First-principles data

1. amorphous In-Ga oxide (In:Ga = 2:1), O atom (bonded to 3 Ga; 3.38 Å from the defect) at interstitial H (charge -1; as a hydroxyl; nearest metals Ga at 2.4 Å, In at 2.7 Å, In at 2.8 Å, Ga at 2.8 Å and In at 3.0 Å): LAK on r2SCAN geometries (remark: such values missed their lab check; a learned potential made the glass; it may ionize in a larger cell; metals trap two of the electrons, and in HSE06 such forms are almost never as stable as charge +1) ¹⁷O quadrupole coupling constant (C_Q) 5.05 MHz
2. amorphous multicomponent oxide with In, Ga and Zn cations in a mole ratio of 1:3:2, O atom (bonded to 1 In, 1 Ga and 1 Zn; 3.31 Å from the defect) at an O vacancy (charge 0; the missing O was bonded to 1 In, 1 Ga and 2 Zn; nearest metals In at 1.5 Å, Zn at 1.8 Å, Ga at 2.0 Å, Zn at 2.5 Å and Ga at 3.6 Å): r2SCAN (remark: such values missed their lab check; a learned potential made the glass) ¹⁷O quadrupole coupling constant (C_Q) 5.24 MHz, ηQ 0.17
3. amorphous In-Zn mixed oxide with a molar In-to-Zn ratio of 1:5, O atom (bonded to 4 Zn; 2.76 Å from the defect) at interstitial H (charge -1; as a hydroxyl; nearest metals Zn at 2.4 Å, Zn at 2.4 Å, In at 2.6 Å, Zn at 2.7 Å and In at 2.9 Å): HSE06 on r2SCAN geometries (remark: such values missed their lab check; a learned potential made the glass; it may ionize in a larger cell; metals trap two of the electrons, and in HSE06 such forms are almost never as stable as charge +1) ¹⁷O quadrupole coupling constant (C_Q) 2.83 MHz
4. amorphous In-Zn mixed oxide with a molar In-to-Zn ratio of 5:1, O atom (bonded to 4 In; 2.72 Å from the defect) at an O vacancy holding two H (charge 0; as two H on metals; the missing O was bonded to 3 In; nearest metals In at 1.8 Å, In at 2.3 Å, In at 2.4 Å, In at 3.1 Å and In at 3.3 Å): LAK on r2SCAN geometries (remark: such values missed their lab check; a learned potential made the glass; the sign means little, as η is near 1) ¹⁷O quadrupole coupling constant (C_Q) 2.27 MHz